DFT results

According to r²SCAN with HSE06 band edges, Ta_i in zinc blende GeSi (remark: a lower state may be missing; spin-orbit coupling matters here, and is left out; less sure for a partly filled d or f shell; a charge may not be stable) has a (+2/+1) charge transition level above the VBM of 0.18 eV and a (+2/+1) charge transition level below the CBM of 0.91 eV.
At the r²SCAN level, Si_i in c-silicon (charge-state-specific ground-state geometry) shows a (0/−1) charge transition level above the VBM of 0.75 eV, a linear pressure coefficient of ε(0/-1) − E_VBM of -10 meV/GPa and a pressure coefficient of EC − ε(0/-1) of -8 meV/GPa.
According to dielectric-dependent range-separated hybrid r²SCAN, chromium atom replacing molybdenum next to a missing sulfur atom in a free-standing 2H-MoS2 monolayer (remark: such values missed their lab check) has a (−1/−2) charge transition level above the VBM of 2.94 eV, a (−1/−2) charge transition level below the CBM of -0.19 eV and a CTL (-1/-2) w.r.t. vacuum of -3.72 eV.
According to HSE, substitutional Mo at one Te site next to a vacant Te site in the same Te plane of freestanding single-layer 2H-MoTe2 (remark: the same atoms are lower as another defect; such values missed their lab check) has a (+1/0) charge transition level above the VBM of 0.20 eV, a (+1/0) charge transition level below the CBM of 1.37 eV, a CTL (+1/0) w.r.t. vacuum of -5.02 eV, a (0/−1) charge transition level above the VBM of 0.86 eV, a (0/−1) charge transition level below the CBM of 0.71 eV and a CTL (0/-1) w.r.t. vacuum of -4.36 eV.
At the dielectric-dependent range-separated hybrid r²SCAN level, a vacancy of W beside O on Se's site in free-standing monolayer 2H-WSe2 (remark: such values missed their lab check) shows a (+1/0) charge transition level above the VBM of 0.34 eV, a (+1/0) charge transition level below the CBM of 2.24 eV, a CTL (+1/0) w.r.t. vacuum of -5.43 eV, a (0/−1) charge transition level above the VBM of 1.30 eV, a (0/−1) charge transition level below the CBM of 1.28 eV and a CTL (0/-1) w.r.t. vacuum of -4.47 eV.
At the DD-RSH-CAM level, O_i in zinc blende cadmium sulphide (remark: a lower state may be missing; this method missed its lab check) shows a (+1/0) charge transition level above the VBM of 1.08 eV and a (+1/0) charge transition level below the CBM of 1.60 eV.
According to dielectric-dependent range-separated hybrid r²SCAN, Se_Ga defect in a free-standing GaSe monolayer (remark: such values missed their lab check) has a (−1/−2) charge transition level above the VBM of 3.26 eV, a (−1/−2) charge transition level below the CBM of 0.48 eV and a CTL (-1/-2) w.r.t. vacuum of -3.54 eV.
At the r²SCAN level, N on O's site in amorphous Ga-Zn oxide (Ga:Zn = 5:1) (at an O site originally bonded to Ga at 1.81 Å, Ga at 1.84 Å, Zn at 2.08 Å) (remark: a learned potential made the glass; not checked against measurements, and a related check on crystals missed; one site in one model) shows a (+1/−1) charge transition level above the VBM of 0.75 eV.
At the HSE06 + a hydrogenic model with r²SCAN's band mass level, Na_i in aluminum antimonide [F-43m] (remark: a lower state may be missing; spin-orbit coupling matters here, and is left out; this method missed its lab check) shows a (+1/0) charge transition level above the VBM of 1.72 eV and a (+1/0) charge transition level below the CBM of 0.03 eV.
According to r²SCAN+rVV10 with spin–orbit coupling, interstitial Si inside the layer in free-standing monolayer 2H-WS2 (remark: the same atoms are lower as another defect; such values missed their lab check) has a (+1/0) charge transition level above the VBM of 0.09 eV, a (+1/0) charge transition level below the CBM of 1.62 eV, a CTL (+1/0) w.r.t. vacuum of -5.63 eV, a (0/−1) charge transition level above the VBM of 1.79 eV, a (0/−1) charge transition level below the CBM of -0.08 eV and a CTL (0/-1) w.r.t. vacuum of -3.94 eV.
According to DD-r²SCAN, Pd on Al's site in alpha-Al2O3 [R-3c] (net spin 2 μB at charge -1 and 1 μB at charge -2) has a (−1/−2) charge transition level above the VBM of 6.87 eV and a (−1/−2) charge transition level below the CBM of 3.28 eV.
According to r²SCAN+rVV10 with spin–orbit coupling, O2 on Se's site in free-standing monolayer 1T-ZrSe2 (remark: a shallow level, mostly set by the cell's size; depends on the cell's size; one charge is never the lowest in HSE06 (negative U); such values missed their lab check) has a (−1/−2) charge transition level above the VBM of 0.40 eV, a (−1/−2) charge transition level below the CBM of 0.29 eV and a CTL (-1/-2) w.r.t. vacuum of -5.44 eV.